tetragonal AcZn2VN4 (I-42m, tetragonal), neutral missing N atom, supercell of 32 atoms
functional: HSE
remark: doubtful
theoretical widest gap near the Fermi level: 0.981 eV

monoclinic Rb2Po3 (Cc, monoclinic), substitutional Ba impurity at the Rb site (site 2 of 2), 1-in-12 replacement
functional: PET-MAD-S 1.6 (machine-learned potential)
substitution energy: -1.75 eV

hexagonal Zr5AgSn3 (P6_3/mcm, hexagonal), neutral missing Sn atom, supercell of 36 atoms
functional: OFR2
density of states within about 0.4 eV of the Fermi level: 0.750 states/eV per atom

triclinic Ga8Te3SeS4 (P1, triclinic), neutral Se-on-Te antisite defect (site 1 of 3), 32-atom cell, chemical potentials of the pure elements
functional: r2SCAN+D3(BJ)
formation energy: -0.60 eV